Simulation summary

## RuPd4AlI2 (I4/mmm)
rev-vdW-DF2 results
remark: doubtful: it includes the strain energy of another functional's geometry
heat of formation: -0.3 eV per atom

## SnGeSSe (Pmc21)
rev-vdW-DF2 results
heat of formation: -0.4 eV per atom

## CrMoCN (P-6m2)
PET-OMat-S (machine-learned potential) results
heat of formation: -0.3 eV per atom

## SnHgS2 (R3m), sheet, 1 layer
LDA results
heat of formation: -0.1 eV per atom

## CoPtGeSi (Pmc21)
PBEsol results
heat of formation: -0.6 eV per atom

## Ni4Mn3Al (Im-3m)
SevenNet-l3i5 (machine-learned potential) results
heat of formation: -0.2 eV per atom

## Li2TaNbO6 (C2)
r2SCAN results
remark: doubtful: it includes the strain energy of another functional's geometry
heat of formation: -2.9 eV per atom

## Zr4PtPd3Si2Ge2 (Pm)
PET-OMat-S (machine-learned potential) results
heat of formation: -1.0 eV per atom